harmonic transition-state theory on RPBE//rev-vdW-DF2 gives the decomposition of surface-bound NH3 to surface-bound NH2 and H on Mo(110) with 8.0 coadsorbed O atoms per nm² (cell cross-section 1.12 nm^2) a base-10 logarithm of the forward reaction rate constant in s⁻¹ at 200 °C of 2.1, a base-10 logarithm of the forward reaction rate constant in s⁻¹ at 300 °C of 3.9, a base-10 logarithm of the forward reaction rate constant in s⁻¹ at 400 °C of 5.1 and a log10 of the reverse rate constant in s⁻¹ at 300 °C, per site at unit coverages of 2.7.

harmonic transition-state theory on optB88-vdW//rev-vdW-DF2 gives the reaction NH* → H* + N* on Ru(0001) (remark: the same calculation in rev-vdW-DF2 missed its lab check on barriers) a base-10 logarithm of the forward reaction rate constant in s⁻¹ at 200 °C of 2.9, a base-10 logarithm of the forward reaction rate constant in s⁻¹ at 300 °C of 4.7, a base-10 logarithm of the forward reaction rate constant in s⁻¹ at 400 °C of 6.0 and a log10 of the reverse rate constant in s⁻¹ at 300 °C, per site at unit coverages of 2.5.

harmonic transition-state theory on RPBE//rev-vdW-DF2 predicts that the decomposition of surface-bound O3 to surface-bound O2 and O on Rh(111) with 6.0 coadsorbed Cl atoms per nm² (cell cross-section 1.01 nm^2) (remark: an adsorbed state may be short-lived; it may split as it lands; the saddle has no imaginary mode on a rigid slab; the saddle is mainly another motion than the bond's breaking) has a base-10 logarithm of the forward reaction rate constant in s⁻¹ at 200 °C of 11.2, a base-10 logarithm of the forward reaction rate constant in s⁻¹ at 300 °C of 11.4 and a base-10 logarithm of the forward reaction rate constant in s⁻¹ at 400 °C of 11.6.

harmonic transition-state theory on optB88-vdW//rev-vdW-DF2 gives the elementary step CCH2CH2C* + O* → CCH2CHC* + OH* on Ir(211) (remark: the same calculation in rev-vdW-DF2 missed its lab check on barriers) a log10 of the forward rate constant in site⁻¹ s⁻¹ at 200 °C and unit coverages of 0.0, a log10 of the forward rate constant in site⁻¹ s⁻¹ at 300 °C and unit coverages of 2.3, a log10 of the forward rate constant in site⁻¹ s⁻¹ at 400 °C and unit coverages of 3.9 and a log10 of the reverse rate constant in s⁻¹ at 300 °C, per site at unit coverages of 4.0.